Computed values

According to GGA-PBE, strontium magnesium chloride (SrMgCl4) [R-3m, No. 166] has a conduction-band effective mass of 0.41 m₀.

At the GGA-PBE level, yttrium scandium gallium nitride (YScGaN3) [Pmmm, No. 47] shows a V/N of 12 Å^3/atom.

According to r²SCAN, cobalt nickel silicide (Co3NiSi4) [R3, No. 146] (external pressure of 3 GPa) has a V/N of 11 Å^3/atom.

According to GGA-PBEsol, Ga3N2As [P3m1, No. 156] has a DOS within ~0.2 eV of E_F of 0.132 states/eV per atom.